{"compound": "α-cristobalite SiO2(101) slab bearing 4.9 single silanols (≡Si-OH) per square nanometer of surface", "system": "band of the O-H stretch of weakly hydrogen-bonded OH bonded to Si (one mode per cell) at the reacting site before the step O-H* + Si(nPr)Cl3 → O-SiCl3* + C3H8, in-plane cell area of 1.6 nm²", "method": "rev-vdW-DF2", "remark": "such values missed their lab check in r2SCAN+rVV10", "band position (harmonic approximation) [cm⁻¹]": 3540}
{"compound": "the gas-phase dissociative ionization e⁻ + TiF2 → TiF + F⁺ + 2 e⁻", "method": "PBE0-D3(BJ)//ωB97X-D3(BJ)", "remark": "not checked against measurements", "reaction threshold energy from thermochemistry at 0 K [eV]": 23.69}
{"compound": "the aqueous equilibrium [Cd(H2O)7]²⁺ + C4H4O6²⁻ ⇌ [Cd(C4H4O6)(H2O)5] + 2 H2O", "system": "ligand, in any protonation state: L-tartrate", "method": "PBE0-D3(BJ)/SMD//B3LYP-D4 with no outer waters", "remark": "the same calculation in ωB97M-V/SMD missed its lab check; the method's mean absolute error on like measurements is 8.8 log units", "log10 of the association constant at 25 °C": 7.1}
{"compound": "H-covered Si(001)-2×1", "system": "reaction Si3H8(g) + H* → Si2H5* + SiH4(g) (exchange with a surface group; the molecule's Si atom gives one of its own H atoms to the leaving group, and takes the surface's) at a surface Si atom, A = 2.36 nm² per surface cell", "method": "r2SCAN+rVV10", "lower bound on the imaginary vibrational wavenumber of the transition state [cm⁻¹]": 90}
{"compound": "amorphous oxide of Ga and Zn in the atomic ratio 2:1", "system": "O atom (bonded to 2 Ga and 1 Zn; 3.85 Å from the defect) at an O vacancy holding two H (charge 0; as two H on metals; the missing O was bonded to 3 Ga; nearest metals Ga at 1.9 Å, Ga at 2.0 Å, Ga at 2.4 Å, Ga at 3.3 Å and Ga at 3.4 Å)", "method": "HSE06 on r2SCAN geometries", "remark": "such values missed their lab check; a learned potential made the glass", "C_Q(¹⁷O) [MHz]": 4.54}
{"compound": "Si at the (210)[001] Σ5 STGB of bcc Mo", "system": "replacing Mo, 1.13 solute atoms per nm²", "method": "r2SCAN", "min. Si-Mo interatomic distance, d_min [Å]": 2.48, "silicon solute charge by Bader partitioning [e]": -0.65, "change in grain boundary normal expansion with respect to the clean boundary [Å]": -0.03}
{"compound": "the aqueous cleavage of the Si-O bond of SiF2-O in the ring SiF2O(SiH2O)3 (a cluster model of SiO2) by water (helped by H3PO4)", "system": "3 further explicit waters, etchant at 1 mol/L, associative path", "method": "ωB97M-V/SMD//B3LYP-D4", "remark": "this method missed its lab check; the change with temperature is unreliable", "activation free energy at 80 °C (largest rise from the reactants or any earlier minimum) [kJ mol⁻¹]": 66.5, "base-10 logarithm of the per-bond Eyring rate in s⁻¹ at 80 °C and an etchant concentration of 1 mol L⁻¹": 3.0, "activation free energy at 160 °C (largest rise from the reactants or any earlier minimum) [kJ mol⁻¹]": 85.4, "base-10 logarithm of the per-bond Eyring rate in s⁻¹ at 160 °C and an etchant concentration of 1 mol L⁻¹": 2.7}
{"compound": "4H-silicon carbide", "system": "C_i defect, 4H polytype, charge 0, spin 1, about Cs symmetry, nucleus: C with 1 C at 1.36 Å and 2 Si at 1.78 Å, part of the defect, 1.36 Å from the atom with the most spin", "method": "PBEsol on HSE06 geometries", "isotropic ¹³C hyperfine coupling constant [MHz]": 7.54, "dipolar part of the ¹³C hyperfine interaction, (A∥ − A_iso)/2 [MHz]": 20.3, "atomic spin population (Voronoi partitioning) [electrons]": 0.579}
{"compound": "formation of [Zn(NH3)6]²⁺ from [Zn(NH3)5]²⁺ and NH3 in water", "method": "PBE0-D3(BJ)/SMD//B3LYP-D4 with no outer waters", "remark": "the same calculation in ωB97M-V/SMD missed its lab check; the method's mean absolute error on like measurements is 8.8 log units", "log10 of the association constant at 25 °C": -1.4}
{"compound": "reaction Ru(tmm)(CO)3* + O* → Ru(CO)3* + CH2C(CH2)CH2O* on Ru(0001) precovered with 10.1 O per nm²", "system": "1.59 nm² cell, tmm: trimethylenemethane", "method": "rev-vdW-DF2", "remark": "the barrier may be far too high, as the path may not begin at the reactant's lowest pose; the barrier may be too low, as DFT didn't follow the whole path; DFT didn't follow the whole path", "Ru–C distance in the transition state, breaking bond [Å]": 3.38, "C-O separation at the saddle point for the nascent bond [Å]": 1.47, "modulus of the imaginary harmonic frequency of the transition structure on a rigid slab [cm⁻¹]": 56, "net Bader charge of the adsorbate at the transition state [e]": -0.30, "zero-point energy correction to the forward activation energy [eV]": 0.01}
{"compound": "gas-phase dissociative ionization e⁻ + Mo(iPr)Cl5 → Mo(iPr)Cl4 + Cl⁺ + 2 e⁻", "method": "PBE0-D3(BJ)//ωB97X-D3(BJ)", "remark": "not checked against measurements", "reaction threshold energy from thermochemistry at 0 K [eV]": 14.46}
{"compound": "sphalerite-structure AlN:(Ca,Ta) with 25 at.% Ca and 12.5 at.% Ta relative to all cations", "system": "unstressed, disorder represented by a single Al30Ca12Ta6N48 quasirandom cell", "method": "HSE06 on r2SCAN+rVV10 geometries", "remark": "not checked against measurements", "E − Ewz [meV per formula unit]": 56.8}